DFT results

Within DFT-r2SCAN, a Cd_Ga-Si_Ga pair in wurtzite GaN (space group P6_3mc, hexagonal) (charge 0, C1 symmetry, local vibrational mode: the 6th highest of 10 found about its light atoms, mostly of atoms other than the defect's Si, in a phonon gap) (remark: the defect has a further local mode, which wasn't calculated) is found to have a fraction of the mode's kinetic energy on one N atom 1.79 Å from the defect Si atom of 0.18, a modal KE fraction (nearby N, maximum of 4 values) of 0.16, a fraction of the mode's kinetic energy on an N atom 1.78 Å from the defect's Si (larger fraction of 2 such atoms) of 0.12, a modal KE fraction (nearby N, 2nd highest value of 4) of 0.09, a mode kinetic energy fraction on N at 1.78 Å from the defect Si atom (lower value of 2 such neighbors) of 0.08 and a fractional contribution of a nearby nitrogen atom to the kinetic energy of the mode (3rd highest of 4 such contributions) of 0.08.
B_Ge in alpha-quartz GeO2 (charge -1, C2 symmetry, local vibrational mode: the highest of 4, in a phonon gap) was studied in DFT-r2SCAN, where its mode kinetic energy fraction on the defect B equals 0.48, its fraction of the mode's kinetic energy on one O atom 1.47 Å from the defect B atom equals 0.14, its fraction of the mode's kinetic energy on one O atom 1.48 Å from the defect B atom equals 0.10, its fraction of the mode's kinetic energy on an O atom 1.49 Å from the defect's B (larger fraction of 2 such atoms) equals 0.06, its mode kinetic energy fraction on O at 1.49 Å from the defect B atom (lower value of 2 such neighbors) equals 0.06 and its vibration angle of the defect's B atom with respect to the c-axis equals 87 °.
Within DFT-r2SCAN, P_In in zinc blende InP (charge +1, Td symmetry, local vibrational mode: the 4th highest of 4, 3-fold degenerate, in a phonon gap) (remark: the structure changed as it relaxed; the cell may be too small) is found to have a mode kinetic energy fraction on the defect P of 0.34, a mode kinetic energy fraction on the largest contributor of the 3 P neighbors 2.35 Å from the defect's P of 0.12, a weight in the mode's kinetic energy distribution (KED) of a single P at 2.35 Å from the defect P, 2nd highest of 3 such atoms of 0.11, a fractional contribution to the mode kinetic energy from one P neighbor 2.36 Å from the defect's P of 0.11 and a mode kinetic energy fraction on the 3rd largest contributor of the 3 P neighbours 2.35 Å from the defect's P of 0.10.